DFT results

CaZnGa (space group Imm2) | isotropic Eliashberg theory in r2SCAN | superconducting temperature by isotropic Eliashberg theory in r2SCAN, with any correction for spin-orbit coupling 0.0 K
Y4BSe3 (space group Cmmm) | isotropic Eliashberg theory in r2SCAN | superconducting temperature by isotropic Eliashberg theory in r2SCAN, with any correction for spin-orbit coupling 0.0 K
Dy2MgSi2 (space group P4/mbm) | isotropic Eliashberg theory in r2SCAN | superconducting temperature by isotropic Eliashberg theory in r2SCAN, with any correction for spin-orbit coupling 0.0 K
LaAl4 (space group I4/mmm) | isotropic Eliashberg theory in r2SCAN | superconducting temperature by isotropic Eliashberg theory in r2SCAN, with any correction for spin-orbit coupling 1.4 K